Calculated properties

[DFT-r2SCAN] amorphous In-Ga oxide (In:Ga = 1:5), Ga atom (neighbours O at 1.82, 1.84 and 1.88 Å; H at 1.59 Å; nearest metal Ga at 2.87 Å; 1.59 Å from the defect) at an O vacancy holding two H (charge +2; as one H on metal and a hydroxyl; the missing O was bonded to 3 Ga; nearest metals Ga at 1.8 Å, Ga at 2.1 Å, Ga at 2.1 Å, Ga at 3.1 Å and Ga at 3.6 Å) (remark: such values missed their lab check; a learned potential made the glass): quadrupole coupling C_Q of ⁷¹Ga = 17.6 MHz, field-gradient asymmetry η = 0.59
[HSE06 on r²SCAN geometries] In-Ga-O in the amorphous phase (In:Ga at. ratio 1:2), Ga atom (bonded to 5 O; 3.34 Å from the defect) at interstitial H (charge -1; as a hydroxyl; nearest metals Ga at 2.4 Å, Ga at 2.5 Å, Ga at 2.7 Å, Ga at 2.8 Å and In at 3.2 Å) (remark: such values missed their lab check; a learned potential made the glass; it may ionize in a larger cell; metals trap two of the electrons, and in HSE06 such forms are almost never as stable as charge +1): quadrupole coupling C_Q of ⁷¹Ga = -12.7 MHz